{"formula": "decomposition of surface-bound SiClN(CH3)2 to surface-bound N(CH3)2 and SiCl on silicon-terminated Mo5Si3(110)", "xc": "harmonic transition-state theory on rev-vdW-DF2", "remark": "this method missed its lab check on barriers", "log₁₀ of the forward rate constant kf (s⁻¹) at 200 °C": 2.2, "log₁₀ of the forward rate constant kf (s⁻¹) at 300 °C": 3.8, "log₁₀ of the forward rate constant kf (s⁻¹) at 400 °C": 5.0, "log10 of the backward rate constant in site⁻¹ s⁻¹ at 300 °C and unit coverages": 1.8}
{"formula": "wurtzite AlN", "case": "K_Al, charge -1, spin 1/2, about Cs symmetry, nucleus: N with 3 Al at 1.88 to 1.91 Å and 1 K at 2.29 Å, with the most spin", "xc": "HSE06", "isotropic part of the nitrogen-14 hyperfine tensor [MHz]": 24.5, "nitrogen-14 anisotropic hyperfine parameter (A∥ − a)/2 [MHz]": 38.0, "¹⁴N quadrupole coupling constant e²qQ/h [MHz]": 5.09, "quadrupolar asymmetry parameter ηQ": 0.03, "net unpaired spin inside the atomic Voronoi polyhedron [electrons]": 0.793, "s-orbital spin population in the atom's PAW sphere [electrons]": 0.019}
{"formula": "the aqueous cleavage of the Ge-H bond of GeH(SiH3)2-H (a cluster model of SiGe) by OH⁻ with N(CH3)4⁺", "case": "3 further explicit waters, etchant at 1 mol/L, its parts already together, direct path with no adduct", "xc": "ωB97M-V/SMD//B3LYP-D4", "remark": "this method missed its lab check; no saddle was found, so a constrained structure stands in for it", "Gibbs free energy of the first transition state (Ge-O bond formation and Ge-H bond cleavage) relative to the separated reactants at 25 °C [kJ/mol]": 124.4}
{"formula": "a-In–Ga–Zn–O with cation ratio In:Ga:Zn = 2:3:1", "case": "Zn atom (bonded to 4 O and 1 H; to 5 O without the defect; 1.85 Å from the defect) at interstitial H (charge -1; as H on metal; nearest metals In at 1.8 Å, Zn at 1.9 Å, Ga at 2.3 Å, In at 2.6 Å and In at 3.5 Å)", "xc": "LAK on r²SCAN geometries", "remark": "such values missed their lab check; a learned potential made the glass; usually not the lowest form at this charge; includes a lasting rearrangement of the glass", "C_Q(⁶⁷Zn) [MHz]": -18.8}